Simulation summary

Rb2PbCd2Se4 in C2/m was studied in DD-RSH-CAM, where its calculated band gap equals 2.4 eV. the beryllium zinc selenide BeZn4Se5 in #160 was studied in PBE0+SOC, where its calculated band gap equals 3.2 eV. Within HSE, Sb2O2Se in #139 is found to have a calculated band gap of 0.6 eV. Within DD-r2SCANH, CsAuTeSe2 in C2/c is found to have a calculated band gap of 2.2 eV.